crystal & space group & system & theory & strain along the (0001) plane normal [%] \\
\hline
HfZrTiN$_3$ & P$\bar{6}$m2 & biaxial ε$_∥$ = +1%, (0001) plane & GGA-PBE & -0.372 \\
ordered In$_{0.25}$Ga$_{0.75}$Se & P3m1 & biaxial ε$_∥$ = -1.5%, (0001) plane & PBE+D3(BJ) & 0.921 \\